Computed values

Ca2Ir4Ga3Sn in P-4m2, no. 115, neutral Ca-on-Ga antisite (Ca_Ga) (4-fold site), 30-atom cell by r2SCAN meta-GGA → mean outward NN displacement Δr around the defect 0.212 Å, largest displacement of a host atom 0.226 Å
Ga2AlPAs2 in C2, no. 5, neutral As vacancy (V_As) (site 3 of 4), 48-atom cell by r2SCAN meta-GGA → mean outward NN displacement Δr around the defect -0.159 Å, largest displacement of a host atom 0.548 Å
MgHg3Te4 in Pmn21, neutral Mg vacancy, 32-atom cell by r2SCAN meta-GGA → mean outward NN displacement Δr around the defect -0.238 Å, largest displacement of a host atom 0.271 Å
La2IrNi4Sb3 in P-4m2, no. 115, neutral La vacancy (V_La), 30-atom cell by r2SCAN meta-GGA → mean outward NN displacement Δr around the defect -0.017 Å, largest displacement of a host atom 0.206 Å
TaPt9Cu2 in P4/mmm, no. 123, neutral Cu vacancy (V_Cu), 24-atom cell by r2SCAN meta-GGA → mean outward NN displacement Δr around the defect -0.016 Å, largest displacement of a host atom 0.035 Å
Ba2MgAl2As4 in C2/m, neutral Al vacancy, 36-atom cell by r2SCAN meta-GGA → mean outward NN displacement Δr around the defect 0.297 Å, largest displacement of a host atom 1.194 Å
NiAgCu2Al6 in Cm, no. 8, neutral Al vacancy (V_Al) (site 4 of 6), 30-atom cell by r2SCAN meta-GGA → mean outward NN displacement Δr around the defect -0.033 Å, largest displacement of a host atom 0.100 Å
FeCoPt2 in I4/mmm, neutral Co-on-Fe antisite, 32-atom cell by r2SCAN meta-GGA → mean outward NN displacement Δr around the defect -0.009 Å, largest displacement of a host atom 0.018 Å
YSc4AlN6 in Pmm2, no. 25, neutral N vacancy (V_N) (site 2 of 6), 48-atom cell by r2SCAN meta-GGA → mean outward NN displacement Δr around the defect 0.070 Å, largest displacement of a host atom 0.163 Å
HfTi4NbN6 in P3m1, neutral Hf-on-Ti antisite (site 1 of 4), 48-atom cell by r2SCAN meta-GGA → mean outward NN displacement Δr around the defect 0.039 Å, largest displacement of a host atom 0.057 Å
MgZn3Si2O8 in C2, neutral O vacancy (site 1 of 4), 28-atom cell by r2SCAN meta-GGA (remark: doubtful: the result may have an error that comes from the set-up or the analysis) → mean outward NN displacement Δr around the defect -0.152 Å
TaWS2Se2 in P3m1, no. 156, neutral Ta vacancy (V_Ta), 24-atom cell by r2SCAN+D3(BJ) → mean outward NN displacement Δr around the defect 0.058 Å, largest displacement of a host atom 0.518 Å
PdNi5Se8 in I-4m2, no. 119, neutral Ni vacancy (V_Ni) (6-fold site), 28-atom cell by r2SCAN meta-GGA → mean outward NN displacement Δr around the defect -0.008 Å, largest displacement of a host atom 0.074 Å
In4Ga3AlP8 in Pm, no. 6, neutral P vacancy (V_P) (site 4 of 8), 32-atom cell by r2SCAN meta-GGA → mean outward NN displacement Δr around the defect -0.090 Å, largest displacement of a host atom 0.510 Å
Sc4CuC2Sb in P-6m2, no. 187, neutral Sb-on-Cu antisite (Sb_Cu), 32-atom cell by r2SCAN meta-GGA → mean outward NN displacement Δr around the defect 0.101 Å, largest displacement of a host atom 0.484 Å
TiAu9 in C2/m, no. 12, neutral Au vacancy (V_Au) (site 2 of 5), 30-atom cell by r2SCAN meta-GGA → mean outward NN displacement Δr around the defect -0.057 Å, largest displacement of a host atom 0.127 Å
Y2Sc3InN6 in Pmm2, no. 25, neutral Sc-on-Y antisite (Sc_Y) (site 2 of 2), 24-atom cell by r2SCAN meta-GGA → mean outward NN displacement Δr around the defect -0.066 Å, largest displacement of a host atom 0.077 Å
FrBe2BO3F2 in R32, no. 155, neutral Fr vacancy (V_Fr), 36-atom cell by r2SCAN meta-GGA → mean outward NN displacement Δr around the defect 0.064 Å, largest displacement of a host atom 0.068 Å
Co5Ga3 in Cmmm, no. 65, neutral Ga vacancy (V_Ga) (14-fold site), 32-atom cell by r2SCAN meta-GGA → mean outward NN displacement Δr around the defect -0.035 Å, largest displacement of a host atom 0.096 Å
SrIrZnO5 in C2/c, no. 15, neutral Zn vacancy (V_Zn), 32-atom cell by r2SCAN meta-GGA → mean outward NN displacement Δr around the defect 0.073 Å, largest displacement of a host atom 0.457 Å
NaBiZr2O6 in C2/m, no. 12, neutral O vacancy (V_O) (3-fold site), 30-atom cell by HSE06 hybrid DFT → mean outward NN displacement Δr around the defect 0.395 Å, largest displacement of a host atom 1.089 Å
Ga5Al2As4Sb3 in P1, neutral Sb-on-Al antisite (next to 3 As and 1 Sb), 42-atom cell by r2SCAN meta-GGA → mean outward NN displacement Δr around the defect 0.252 Å, largest displacement of a host atom 0.304 Å
Hf2Ti3Nb3C4 in P3m1, no. 156, neutral Hf vacancy (V_Hf) (next to 6 Hf, 3 Nb and 3 Ti), 48-atom cell by r2SCAN meta-GGA → mean outward NN displacement Δr around the defect -0.011 Å, largest displacement of a host atom 0.072 Å
Hg4Se3Te in Pmn21, no. 31, neutral Se-on-Te antisite (Se_Te), 32-atom cell by r2SCAN meta-GGA → mean outward NN displacement Δr around the defect -0.120 Å, largest displacement of a host atom 0.133 Å
Pt9Zn2Sn in P4/mmm, neutral Pt vacancy (site 4 of 4), 24-atom cell by r2SCAN meta-GGA → mean outward NN displacement Δr around the defect -0.039 Å, largest displacement of a host atom 0.146 Å
NaAg3HfS4 in P-43m, neutral Ag-on-S antisite, 36-atom cell by r2SCAN meta-GGA → mean outward NN displacement Δr around the defect 0.287 Å, largest displacement of a host atom 1.405 Å
LaYBi in P4/nmm, no. 129, neutral La vacancy (V_La), 24-atom cell by r2SCAN meta-GGA → mean outward NN displacement Δr around the defect 0.020 Å, largest displacement of a host atom 0.068 Å
YGe2TaO8 in I-4m2, no. 119, neutral Ge vacancy (V_Ge) (site 1 of 2), 36-atom cell by r2SCAN meta-GGA → mean outward NN displacement Δr around the defect 0.070 Å, largest displacement of a host atom 0.322 Å
Ba5Au2Ga in I4/mcm, no. 140, neutral Ga vacancy (V_Ga), 32-atom cell by r2SCAN meta-GGA → mean outward NN displacement Δr around the defect 0.118 Å, largest displacement of a host atom 0.401 Å
CaCu3Sn4O12 in Im-3, neutral Cu vacancy, 40-atom cell by r2SCAN meta-GGA → mean outward NN displacement Δr around the defect 0.213 Å, largest displacement of a host atom 0.270 Å
Mn3Fe3CoPt in Pmm2, no. 25, neutral Pt-on-Co antisite (Pt_Co), 32-atom cell by GGA-PBEsol (remark: doubtful) → mean outward NN displacement Δr around the defect 0.057 Å, largest displacement of a host atom 0.065 Å
Ta6RhPt5 in Immm, no. 71, neutral Ta vacancy (V_Ta) (next to 7 Pt, 1 Rh and 4 Ta), 36-atom cell by r2SCAN meta-GGA → mean outward NN displacement Δr around the defect -0.047 Å, largest displacement of a host atom 0.159 Å